gaseous Ga(CH2tBu)Cl2⁺ (doublet, cation of: dichloro(neopentyl)gallium) was studied in ωB97X-D3(BJ), where its vibrational zero-point energy equals 4.111 eV.